Ga$_2$Te$_3$Y$_4$ (space group P-3m1) by r²SCAN+rVV10 -> net spin moment 0.00 μ_B/atom
FO$_6$P$_2$Y (space group I2$_1$2$_1$2$_1$) by DFT (LDA) -> net spin moment 0.00 μ_B/atom
Tl2Cu2SiS4 (space group Ibam) by r²SCAN+rVV10 -> net spin moment 0.00 μ_B/atom
Ba$_2$INaO$_6$ (space group Fm-3m) by r²SCAN+rVV10 -> net spin moment 0.00 μ_B/atom
H$_2$LiNa (space group R-3m) by DFT (r2SCAN) -> net spin moment 0.00 μ_B/atom
AsLa$_2$Ni$_2$P (space group P-6m2) by DFT (r2SCAN) -> net spin moment 0.00 μ_B/atom
AlC$_2$LiN$_4$ (space group C2/c) by DFT (r2SCAN) -> net spin moment 0.00 μ_B/atom
BaCl$_6$Cs$_2$Mg (space group Fm-3m) by r²SCAN+rVV10 -> net spin moment 0.00 μ_B/atom
CaPbBr4 (space group P21212) by optB86b-vdW -> net spin moment 0.00 μ_B/atom
Sc3Ga5O12 (space group P21) by DFT (r2SCAN) -> net spin moment 0.00 μ_B/atom
BaNb$_2$Se$_6$W (space group P-62m) by hybrid DFT (HSE06) -> net spin moment 0.00 μ_B/atom
Br$_6$CdSn$_2$ (space group R-3m) by r²SCAN+rVV10 -> net spin moment 0.00 μ_B/atom
O$_6$Sc$_2$W (space group P-31m) by DFT (r2SCAN) -> net spin moment 0.00 μ_B/atom
CaCdLi$_2$ (space group Fm-3m) by DFT (r2SCAN) -> net spin moment 0.00 μ_B/atom
CuSi$_2$V$_2$ (space group Immm) by DFT (r2SCAN) -> net spin moment 0.00 μ_B/atom
HfN$_2$Y (space group R-3m) by DFT (r2SCAN) -> net spin moment 0.00 μ_B/atom
BMo$_2$Si$_3$Zr$_3$ (space group P6$_3$/mcm) by DFT (r2SCAN) -> net spin moment 0.00 μ_B/atom
B$_2$NbPZr (space group P3m1) by DFT (r2SCAN) -> net spin moment 0.00 μ_B/atom
Li2NiSi (space group R-3m) by DFT (r2SCAN) -> net spin moment 0.00 μ_B/atom
O$_6$Sb$_2$U (space group C2/m) by r²SCAN+rVV10 -> net spin moment 0.00 μ_B/atom
LiSi$_4$Ti$_4$ (space group Pm) by DFT (r2SCAN) -> net spin moment 0.00 μ_B/atom
BaO$_6$Si$_2$Zn (space group C2/c) by DFT (r2SCAN) -> net spin moment 0.00 μ_B/atom
CRu$_3$V (space group Pm-3m) by DFT (r2SCAN) -> net spin moment 0.16 μ_B/atom
Al$_4$CaMg (space group F-43m) by DFT (r2SCAN) -> net spin moment 0.00 μ_B/atom